Ga3Al2P2As3 in R3m, (11-20) surface, 8.0 Å film; DFT (PBE); EA: 4.08 eV
Mo6SnS8 in R-3, Cl substituting for S (3-fold site), 1 in 16; DFT (PBE) (remark: doubtful); density of states within about 0.4 eV of the Fermi energy: 0.413 states/eV per atom
L10 AgAu(101) surface in P4/mmm, #123, 9.6 Å thin film; DFT (PBEsol); E_vac − EF: 4.94 eV
PbGeBr₂I₂ in P2/m, #10, sheet, 3-layer slab; rVV10; cleavage energy: 0.27 J/m2
FeCoNi intermetallic in Imm2, #44, (010) slab, 8.8 Å thin film; DFT (PBEsol); theoretical band-gap energy: 0.00 eV
Si₂CGe in P6₃mc, #186; GFN1-xTB (tight binding); density of states within about 0.4 eV of the Fermi energy: 0.077 states/eV per atom
CaF2 in Fm-3m, (111) surface, 6.2 Å film; HSE06 hybrid DFT; valence band maximum below the vacuum level: 9.62 eV [lab value: CaF2 (Fm-3m): ionisation energy 11.96 eV (printed as work function, counted from valence band top)]
Co₆Pd intermetallic in C2/m, #12; LDA (VWN); density of states within about 0.2 eV of the Fermi energy: 1.153 states/eV per atom; near-EF spin polarization: -72.97 %; maximum site-projected spin moment: 1.748 μB